Calculated properties

| Formula | Space group | System | Theory | Remark | Result |
|---|---|---|---|---|---|
| amorphous oxide of In and Zn in the atomic ratio 2:1 | - | In atom (bonded to 5 O at 2.06 to 2.22 Å), pristine, quenched model 8 | HSE06 on r2SCAN geometries | such values missed their lab check, which had only other elements; a learned potential made the glass | ¹¹⁵In quadrupolar coupling constant C_Q 237 MHz |
| 4H-SiC | - | Cl_C-Sc_Si, 4H polytype, charge +1, spin 1/2, on the quasi-cubic site of C and the quasi-cubic site of Si, about Cs symmetry, nucleus: Si with 4 C at 1.89 to 1.90 Å and 1 Si at 2.61 Å, 2.61 Å from the atom with the most spin, mean of 2 alike | HSE06 | the isotropic part lacks core polarization | smallest-magnitude principal value of the ²⁹Si hyperfine tensor -13.5 MHz; middle principal silicon-29 HFC value by magnitude -13.9 MHz; largest-magnitude principal value of the ²⁹Si hyperfine tensor -19.0 MHz |
| gas-phase abstraction W((CH3)3CN)2(N(CH3)2)2 + H → W(CH3C(CH2)(CH3)N)((CH3)3CN)(N(CH3)2)2 + H2 | - | - | PW6B95-D3(BJ)//ωB97X-D3(BJ) | the same calculation in ωB97M-V missed its lab check on activation energies | enthalpic barrier at 298 K from infinitely separated reactants along the doublet reaction path 30.5 kJ mol⁻¹ |
| baddeleyite (ZrO₂) | - | Ge_Zr-Oᵢ, charge +1, spin 1/2, about C1 symmetry, nucleus: Zr with 8 O at 2.07 to 2.83 Å, 2.21 Å from the atom with the most spin | DD-PBE0 on HSE06 geometries | the isotropic part is numerically unsure by about 3 MHz; the isotropic part lacks core polarization | ⁹¹Zr Fermi contact term A_iso -0.82 MHz |
| Si(100)-(2×1), with one OH and one H on each dimer, and every OH on the same side of the row | - | C atom (in a molecule with no bond to the surface; bonded to 2 H and 2 C; one of 2 alike) of intact adsorbed BuNH2, coverage 0.85 per nm² | HSE06 ΔSCF on r2SCAN+rVV10 geometries | not checked against measurements; the surface is metastable, as it has a lower form | core-level C 1s binding-energy shift (relative to C bonded to 2 H and 2 C in gaseous BuNH2, a mean over 2 such atoms) -0.97 eV |
| m-HfO₂ | - | La_Hf-Liᵢ, charge +1, spin 1/2, about C1 symmetry, nucleus: Hf with 7 O at 2.01 to 2.21 Å, 2.21 Å from the atom with the most spin | DD-PBE0 on HSE06 geometries | the isotropic part lacks core polarization | isotropic component of the ¹⁷⁷Hf hyperfine tensor -9.49 MHz; ¹⁷⁷Hf anisotropic hyperfine parameter b (A∥ = a + 2b) -0.39 MHz |
| Ge-I | - | C_Ge-N_Ge, at the measured lattice, charge -3, C1 symmetry, local vibrational mode: the 4th highest of 5 | r²SCAN | - | vibrational frequency in the harmonic approximation 422 cm-1; localised-mode wavenumber in the harmonic approximation for ¹⁵N rather than ¹⁴N on the defect's N site 420 cm-1; harmonic vibrational wavenumber after ¹²C → ¹³C isotopic substitution of the defect's C 409 cm-1 |
| HCOOH* decomposition into HCO* and OH* on the Ir(211) surface carrying 1.6 acac groups per nm² | - | 1.82 nm² cell, acac: acetylacetonate | r2SCAN+rVV10//rev-vdW-DF2 | the same calculation in rev-vdW-DF2 missed its lab check on clean surfaces' barriers; the layer has a lower arrangement that the search missed; counts from the reactant's rearranged layer; the top may be too high, as its layer is in a higher form than the reactant's; the search may have missed a lower arrangement of the layer | ETS − E(separately adsorbed products) 1.67 eV |
| amorphous oxide of In and Ga in the atomic ratio 1:5 | - | O atom (neighbours Ga at 1.80 Å (which has 4 O), Ga at 1.90 Å (5 O), Ga at 2.10 Å (5 O)), quenched sample no. 4, free of defects, convolved with a 1 eV broadening function, energies calibrated on the observed peak of ZnO | r2SCAN with a full core hole | not checked against measurements; a learned potential made the glass | O K-edge absorption intensity at the top of peak 1 of 2 (as a cross section) 0.96 Mb; cross section at the 2nd of 2 maxima in the O K-edge NEXAFS 1.12 Mb |
| a Si vacancy with added 3 H near the interface of Si4O5N2 on Si(001) | - | 3.4 Å into the Si from interface 1 | r²SCAN | one site in one model; the same calculation in HSE06 missed its lab check | 0/-1 CTL with respect to the VBM of Si 0.71 eV |
| clean RuAl(110) surface | - | ordered monolayer of the thiol C6H6S (R-SH → RS* + ½ H2, R = phenyl), 3.99 molecules/nm², 2 per cell | rev-vdW-DF2 | this kind of calculation missed its lab check; r2SCAN+rVV10's magnetism here may be an artefact; a ring has leant over, and binds through its carbons | film thickness from the topmost atom of the uncoated substrate to the topmost atom of the monolayer, ignoring hydrogen 4.4 Å |
| GaP (F-43m) at a substitutional Be doping level of 3.9×10²⁰ cm⁻³ (Ga-site dopant fraction x = 1.56%) | - | periodic dopants in charge state q = 0, undoped lattice parameters from r2SCAN, w/o SOC | TASK on r2SCAN geometries | not checked against measurements | EV − EF 0.144 eV; EC − EF 2.502 eV |
| a shorted capacitor of polar (Pca21) Hf0.5Zr0.5O2 (111) between Rh(111) electrodes | - | 6 cation planes thick, ordered alloy, fcc Rh strained to fit the film, abrupt single-domain model, polarization counted from cubic fluorite, with 1/2 O removed and 1/2 N added for each outermost cation at its top interface, polarized away from the top interface, at the interface that the polarization points toward | r2SCAN+rVV10 | not checked against measurements | 2D density of Hf(film)···Rh(electrode) close contacts 13.3 per nm²; smallest interatomic separation between film-side Hf and electrode-side Rh 2.88 Å; interatomic distance averaged over Hf(film)···Rh(electrode) contacts 3.23 Å |
| reaction Si2H6* → SiH3SiH2* + H* on Si-terminated PtSi(011) (axes b < a < c) precovered with 3.8 CH2CHCH2 per nm² | - | slab cell with a surface area of 1.58 nm² | RPBE//rev-vdW-DF2 | the saddle has no imaginary mode on a rigid slab; the barrier may be too low, as DFT didn't follow the whole path | ETS − E(separately adsorbed products) 1.83 eV; saddle-point energy with respect to the gaseous reactant 1.43 eV |
| α-Al₂O₃ | - | Mg_Al-Cuᵢ, most stable geometry for each charge state | DD-r2SCAN | not checked against measurements | lowest eigenvalue of the elastic dipole tensor in charge state 0 (positive for lattice expansion) 18.8 eV; intermediate eigenvalue of the elastic dipole tensor in charge state 0 (positive for lattice expansion) 18.8 eV; largest principal value of the elastic dipole tensor in charge state 0 (positive for lattice expansion) 29.0 eV |
| AlN | P63mc | recoiling Al atom, wurtzite structure, bonded to 4 N, 192-atom cell at 0 K, kicked along [-0.73 1 -0.27 -0.28], 43° from pointing at a bonded neighbour, on a line that passes 1.0 Å from the N atom 3.5 Å ahead | r2SCAN molecular dynamics | - | highest kinetic energy reached by any atom except the primary knock-on atom after a recoil of 35.7 eV 6.6 eV; highest kinetic energy reached by any atom except the primary knock-on atom after a recoil of 42.8 eV 9.3 eV; highest kinetic energy reached by any atom except the primary knock-on atom after a recoil of 51.4 eV 12.7 eV; highest kinetic energy reached by any atom except the primary knock-on atom after a recoil of 61.6 eV 16.5 eV; highest kinetic energy reached by any atom except the primary knock-on atom after a recoil of 74 eV 21.0 eV; highest kinetic energy reached by any atom except the primary knock-on atom after a recoil of 81 eV 23.5 eV |